SevenNet-l3i5 (machine-learned potential) gives a neutral V_O center (site 1 of 3) in Ge3O8Pb (space group Immm) (supercell size: 24 atoms, reference: pure elements) a defect formation energy of 1.56 eV.

LDA predicts that a neutral V_N center in cubic aluminum nitride (space group F-43m) (Al-rich environment, 54 atoms per supercell) (remark: doubtful: it includes the strain energy of another functional's geometry) has a defect formation energy of 3.01 eV.

PBEsol gives a neutral V_Co center in CoO2Pd delafossite (supercell size: 28 atoms, reference: pure elements) a defect formation energy of 3.00 eV.

SevenNet-0 (machine-learned potential) gives a neutral V_K center in bütschliite C2CaK2O6 (supercell size: 33 atoms, reference: pure elements) a defect formation energy of 3.27 eV.

PBE gives a neutral V_Si center (site 1 of 3) in Ge5Si3 (space group P3m1) (Ge-rich environment, 32 atoms per supercell) (remark: doubtful: it includes the strain energy of another functional's geometry) a defect formation energy of 1.84 eV.

r2SCAN gives a neutral Ta-on-Sc antisite in ScTaO4 (space group Cmmm) (24-atom cell, from the pure elements) (remark: doubtful: it includes the strain energy of another functional's geometry) a defect formation energy of 3.67 eV.

PBE gives a neutral V_Nb center in NbS2Se2W (space group P-6m2) (supercell size: 24 atoms, reference: pure elements) (remark: doubtful: it includes the strain energy of another functional's geometry) a defect formation energy of 3.52 eV.

PBEsol predicts that a neutral V_Pb center in rock-salt lead telluride (Te-rich environment, 32 atoms per supercell) (remark: doubtful) has a defect formation energy of 1.38 eV.

PBEsol gives a neutral In vacancy (site 4 of 4) in In7As6Sb (space group I-4m2) (28-atom cell, from the pure elements) a defect formation energy of 2.29 eV.

PBEsol gives a neutral Ge_Si center (site 3 of 4) in CGe3Si4 (space group R3m) (supercell size: 32 atoms, reference: pure elements) a defect formation energy of 0.38 eV.

r2SCAN gives a neutral V_As center (3-fold site) in a sheet of arsenic triselenide (Se-rich environment, 30 atoms per supercell) (remark: doubtful: it includes the strain energy of another functional's geometry) a defect formation energy of 1.33 eV.

PBE predicts that a neutral Ge_Co center in CoGe4Ni (space group R-3m) (supercell size: 24 atoms, reference: pure elements) (remark: doubtful: it includes the strain energy of another functional's geometry) has a defect formation energy of 2.47 eV.

SevenNet-0 (machine-learned potential) predicts that a neutral V_Ge center in germanium nitride (space group I-43d) (Ge-rich environment, 28 atoms per supercell) has a defect formation energy of 8.32 eV.

r2SCAN gives a neutral H vacancy (site 2 of 2) in H4NF (space group P63mc) (36-atom cell, from the pure elements) a defect formation energy of 3.10 eV.

PBE+D4 gives a neutral Al_i center in Al6N8SiZn (space group Pm) (supercell size: 32 atoms, reference: pure elements) (remark: doubtful: it includes the strain energy of another functional's geometry) a defect formation energy of 6.83 eV.

r2SCAN predicts that a neutral V_W center in HfO5W (space group Pmma) (supercell size: 28 atoms, reference: pure elements) (remark: doubtful: it includes the strain energy of another functional's geometry) has a defect formation energy of 16.95 eV.

PBEsol+D3 gives a neutral Sb_Al center in AlAsInSb (space group Pmm2) (supercell size: 32 atoms, reference: pure elements) (remark: doubtful: it includes the strain energy of another functional's geometry) a defect formation energy of 1.42 eV.

PET-OMat-S (machine-learned potential) gives a neutral V_B center in lanthanum nickel borocarbide (space group I4/mmm) (supercell size: 30 atoms, reference: pure elements) a defect formation energy of 2.78 eV.

PBEsol gives a neutral V_Al center (site 1 of 2) in Al3GaIn2P6 (space group Cm) (supercell size: 36 atoms, reference: pure elements) (remark: doubtful: it includes the strain energy of another functional's geometry) a defect formation energy of 5.01 eV.

PBE predicts that a neutral Li_i center in zinc-blende germanium carbide (space group F-43m) (C-rich environment, 54 atoms per supercell) has a defect formation energy of 1.93 eV.

SCAN gives a neutral V_O center (next to 2 Zr) in Ba2O6SnZr (space group P4/mmm) (supercell size: 30 atoms, reference: pure elements) (remark: doubtful: it includes the strain energy of another functional's geometry) a defect formation energy of 7.22 eV.

PBEsol gives a neutral Al_Ru center in Al2Ru (space group I4/mmm) (27-atom supercell at -0.5% equibiaxial strain parallel to (001), Ru-rich growth conditions) a defect formation energy of 3.54 eV.

PBE predicts that a neutral C interstitial in Si4GeC3 (space group P-43m) (32-atom cell, from the pure elements) has a defect formation energy of 0.97 eV.

optB88-vdW gives a neutral S-on-Se antisite in HfSn2S5Se (space group P3m1) (36-atom cell, from the pure elements) (remark: doubtful: it includes the strain energy of another functional's geometry) a defect formation energy of -0.44 eV.

r2SCAN gives a neutral Vac_Si center in vanadium disilicide (space group P3_112) (Si-rich environment, 27 atoms per supercell) a defect formation energy of 2.31 eV.

MACE-MPA-0+D3(BJ) (machine-learned potential) gives a neutral V_O center (site 2 of 2) in GaIn3O6 (space group R3) (supercell size: 40 atoms, reference: pure elements) a defect formation energy of 4.70 eV.

PBE+D4 gives a neutral Li_i center in CdO4Zn3 (space group P3m1) (supercell size: 32 atoms, reference: pure elements) (remark: doubtful: it includes the strain energy of another functional's geometry) a defect formation energy of -1.15 eV.

PBE predicts that a neutral V_C center (next to 6 Ta) in C3NbTa2 (space group P-3m1) (supercell size: 24 atoms, reference: pure elements) has a defect formation energy of 0.61 eV.

PBEsol predicts that a neutral V_O center (site 1 of 4) in HfO8Ti2Zr (space group P2) (supercell size: 24 atoms, reference: pure elements) has a defect formation energy of 5.97 eV.

PBEsol gives a neutral V_Hf center in a sheet of HfO3TeZr (supercell size: 24 atoms, reference: pure elements) (remark: doubtful) a defect formation energy of 9.35 eV.

SCAN gives a neutral In vacancy in LiIn (space group Pm-3m) (32-atom cell, In-rich) (remark: doubtful: it includes the strain energy of another functional's geometry) a defect formation energy of 1.01 eV.

PBE predicts that a neutral Hf_Ta center (site 1 of 2) in HfSi4Ta2Zr (space group Pmm2) (supercell size: 32 atoms, reference: pure elements) (remark: doubtful: it includes the strain energy of another functional's geometry) has a defect formation energy of -0.34 eV.